Calculated properties

| formula | space group | case | method | remark | E − E(P-6m2 order, 25% unlike pairs) [meV per atom] |
|---|---|---|---|---|---|
| HfWN2 | Ama2 | - | RPBE | doubtful: it includes the strain energy of another functional's geometry | -77.47 |
| ordered TaAs0.5P0.5 | P-6m2 | P-6m2-type order, 62% pairs of dissimilar atoms | PBEsol | doubtful: it includes the strain energy of another functional's geometry | 18.16 |
| ordered Hf0.5Zr0.5N | P-6m2 | P-6m2-type order, 50% pairs of dissimilar atoms | PBE | doubtful: it includes the strain energy of another functional's geometry | -1.496 |
| ordered Nb0.5Ta0.5N | Pmm2 | - | r2SCAN | - | -0.996 |